First-principles data

## amorphous InGaZnO4 (cooled at 3 K/ps), O atom (bonded to 2 In and 1 Zn; to 2 In and 2 Zn without the defect; 2.47 Å from the defect) at an O vacancy (charge +2; the missing O was bonded to 3 In; nearest metals In at 1.9 Å, In at 2.3 Å, In at 2.3 Å, Ga at 3.0 Å and Ga at 3.5 Å)
HSE06 on r2SCAN geometries results
remark: such values missed their lab check; a learned potential made the glass
nuclear quadrupole coupling constant C_Q of ¹⁷O: 6.11 MHz